We ran PET-OMat-S (machine-learned potential) on Ni1 Pt1 W2 in No. 47 (remark: without LO-TO splitting) and found that its highest optical phonon frequency at Γ is 211 cm-1. When O4 Ti1 W1 in No. 65 (+1.5% uniaxial strain along [001]) is calculated with DFT-PBE, the Fermi-level density of states is 0.660 states/eV per atom, the E_strained − E_unstrained is 1.948 meV per atom and the uniaxial stress σ (positive in tension) is 3.770 GPa.